Computed values

[DD-PBE0 on r2SCAN geometries] an extra Ir atom in amorphous MgAl2O4, charge 0, mean over cells (remark: not checked against measurements; a learned potential made the glass; a lower path may be missing): barrier to migrate 10 Å from its lowest site = 2.55 eV